Simulation summary

## CdZnIn4O8 (F-43m), neutral vacant In site, 28-atom host supercell
DFT-HSE06 results
calculated largest energy gap near the Fermi level: 0.875 eV
calculated HOMO-LUMO energy gap ΔEHL: 0.000 eV
M_tot per cell: 3 μB
maximum site-projected spin moment: 0.501 μB